{"formula": "monoclinic HfO2", "sg": "P2_1/c", "case": "(C_O–Si_Hf) defect complex, charge -1, spin 1/2, on the O site with 4 Hf at a mean 2.20 Å, about C1 symmetry, nucleus: Hf with 6 O at 2.02 to 2.31 Å and 1 C at 2.33 Å, 2.33 Å from the atom with the most spin", "xc": "hybrid DFT (HSE06)", "remark": "this charge is never the stable one; the isotropic part lacks core polarization", "¹⁷⁷Hf isotropic hyperfine parameter a_iso [MHz]": 6.78, "¹⁷⁷Hf anisotropic hyperfine parameter b (A∥ = a + 2b) [MHz]": 2.66}